Computed values

Compound, Symmetry, Case, Functional, Average surface formation energy [J/m²], Mean surface stress (fxx + fyy)/2 (tension positive) [N/m]
monoclinic CdAg2SiTeS3, Cm, "(111) surface plane, S termination above Si and, on the other side, Ag termination above S", r2SCAN meta-GGA, 0.32, 0.2
tetragonal Al6RhLa, P4/mmm, "(001) surface plane, La termination above Al and, on the other side, Al termination above 2 Al", r2SCAN meta-GGA, 1.42, 0.9
orthorhombic TlAuNa4, Fmmm, "(010) surface plane, a half-occupied layer of Na termination above 2 Au and, on the other side, a half-occupied layer of Na termination above Na2Tl2", r2SCAN meta-GGA, 0.37, 0.3
orthorhombic TaZrCr2O8, Cmmm, "(110) surface plane, 2 O termination above 2 Cr and, on the other side, 2 O termination above ZrTa", r2SCAN meta-GGA, 1.22, 0.7